First-principles data

ordered Si0.5Ge0.5 [I212121, no. 24], Bi_Si defect (site 2 of 2), 1/16 substitution by r²SCAN → a-axis lattice constant 5.608 Å, length of lattice vector b 5.602 Å, lattice constant c 11.13 Å, mean dopant-site bond length (CN = 4) 2.667 Å, volume change per atom 2.493 %
α-cristobalite silica (100) surface, 10.0 Å thick film by HSE → computed bandgap energy 3.86 eV; vs experiment: bulk SiO2 (phase not stated): band gap = 9.0 eV (indirect)
ordered ThSi0.5Ge0.5 (010) surface [Pmc21, no. 26], 5.9 Å thick film by GGA-PBEsol → surface formation energy 1.53 J m-2
AgCuSn [I4/mmm, no. 139] by PET-MAD-S 1.6 (machine-learned potential) (remark: without LO-TO splitting) → top zone-centre optical mode 169 cm^-1
Si5C (100) surface [I-4m2, no. 119], 3.6 Å thick hydrogen-passivated film by PBEsol+D3(BJ) → electron affinity χ 3.47 eV
Ba2ZrSnO6 [P4/mmm, no. 123], neutral Cu_i defect, 30-site supercell, all Δμ = 0 relative to the elemental phases by GGA-PBE (remark: doubtful: it includes the strain energy of another functional's geometry) → defect formation enthalpy ΔH_f 5.35 eV
ordered ZrBr3.5Cl0.5 [P1, no. 1] by PBE+D3(BJ) → computed bandgap energy 2.78 eV
WRu [R-3m] by PET-OMat-S (machine-learned potential) → formation energy from the elements 0.16 eV per atom
RuPt4 [I4/mmm, no. 139] by PET-MAD-S 1.6 (machine-learned potential) (remark: without LO-TO splitting) → top zone-centre optical mode 217 cm^-1
Y2BiO2 (101) surface [I4/mmm, no. 139], 7.4 Å thick film by r²SCAN → electronic density of states near the Fermi level (within about 0.2 eV) 0.222 states/eV per atom
Ge2SSe [P21/m], sheet, 3 layers by rev-vdW-DF2 → energy of cleavage 0.51 J m-2
Al2AsSb [R3m], neutral Al vacancy (next to 1 As and 3 Sb), 28-atom cell, from the pure elements by revPBE+D3(BJ) (remark: doubtful: it includes the strain energy of another functional's geometry) → defect formation enthalpy ΔH_f 2.19 eV